r2SCAN ΔSCF on r2SCAN+rVV10 geometries predicts that a C atom (in a molecule with no bond to the surface; bonded to 2 C and S) of intact adsorbed PhSH on SiO2(101) (α-cristobalite, single SiOH: 4.9 nm⁻²) (coverage 0.61 per nm²) (remark: its lab check passed, but had no case like this) has a core-level C 1s binding energy (from the vacuum level of the adsorbate-free surface, calibrated to one measured line) of 291.15 eV.